## CuSiO₃ (Pmma, no. 51), silver-for-copper substitution (Ag_Cu), 1/8 substitution
r2SCAN meta-GGA results
remark: not the ground state; doubtful: it includes the strain energy of another functional's geometry
substitution energy: 2.0 eV

## Hf3TiO8 (P-43m), F substituting for O (3-fold site), 1 in 16
HSE06 hybrid DFT results
remark: doubtful: it includes the strain energy of another functional's geometry
substitution energy: 1.0 eV